First-principles data

ordered Mg0.5Zn0.5O(010) surface (space group Cm), 8.2 Å film; r²SCAN; electron affinity (EA) 3.2 eV